Calculated properties

Compound	Symmetry	System	Method	Remark	Result
MgRhIn<sub>2</sub>	Cmcm	-	HSE06	doubtful: it includes the strain energy of another functional's geometry	ΔH<sub>f</sub> -0.47 eV atom⁻¹
V<sub>3</sub>CoNi<sub>2</sub> (110) surface	P4/mmm	3.5 Å slab	r2SCAN	-	vacuum work function 4.34 eV
ScW<sub>2</sub>Fe<sub>9</sub>	R-3m	-	PBEsol	doubtful: the average over energy may be far from the value at the Fermi level itself, and can even change the other way	DOS within ~0.4 eV of E<sub>F</sub> 1.262 states/eV per atom
CsCo<sub>2</sub>P<sub>2</sub> (100) surface	I4/mmm	3.6 Å slab	HSE06	doubtful	vacuum work function 3.95 eV